With r2SCAN with HSE06 band edges, we obtain for the Ir_Ta defect in Aurivillius-phase SBT in Cmc21 (remark: spin-orbit coupling matters here, and is left out; less sure for a partly filled d or f shell; the host's gap is unsure) a (0/+1) defect level above the top of the valence band of 1.43 eV, a (0/+1) defect level below the bottom of the conduction band of 2.34 eV, a (−1/0) defect level above the top of the valence band of 2.13 eV, a (−1/0) defect level below the bottom of the conduction band of 1.64 eV, a (−2/−1) defect level above the top of the valence band of 2.38 eV and a (−2/−1) defect level below the bottom of the conduction band of 1.38 eV. With HSE06, we obtain for the Sc_Zr-F_O associate in monoclinic zirconium oxide in P21/c (charge-state-specific ground-state geometry) (remark: not checked against measurements) a (0/+1) defect level above the top of the valence band of 0.32 eV, a pressure derivative of the (+1/0) level position above the valence-band maximum of -5 meV/GPa and a ∂(E_CBM − ε(+1/0))/∂P of 1 meV/GPa.